According to DFT-PBE, Cu2 H2 O1 S1 [Pm] has an a-axis length of 4.294 angstrom, a unit-cell edge length b of 3.759 angstrom, a length of lattice vector c of 4.412 angstrom, a density ρ of 4.131 g/cm³, a mean nearest-neighbour distance of 1.487 angstrom and a cell angle beta (conventional cell) of 90.03 °. At the DFT-PBEsol level, Pb6 S5 Se1 [C2/m] (under biaxial strain of -3% in the (100) plane) shows an a-axis length of 13.52 angstrom, a unit-cell edge length b of 5.758 angstrom, a length of lattice vector c of 8.147 angstrom, a density ρ of 8.139 g/cm³, a mean nearest-neighbour distance of 2.880 angstrom and a shortest S nearest-neighbour distance of 2.879 angstrom.